a-SiO2 (4.1 OH/nm²), isopropoxodimethylaluminium adsorbed on a full inhibitor layer of acetic acid (bound by AcOH + OH* → C2H3O2* + H2O; 3.4 per nm²), simulation cell cross-section 1.45 nm²
functional: rev-vdW-DF2//r2SCAN+rVV10
remark: not checked against measurements; one patch of a glass that a learned potential made; the slab has a lower form
adsorption energy for molecular (undissociated) adsorption, negative if favourable: -1.27 eV

bare amorphous InGaZnO4, Si atom (in H8NSi3; bonded to 2 H and N, and to O of the surface) of reacted trisilylamine (split into H8NSi3 (on O and Zn) and H (on Ga)), coverage 0.86 per nm²
functional: HSE06 ΔSCF on r2SCAN+rVV10 geometries
remark: not checked against measurements; one small patch, and a learned potential made the glass; other products may be lower
Si 2p3/2 BE shift from the gas-phase SiH3(NSi2H6) value for Si with bonds to 3 H and N: 0.60 eV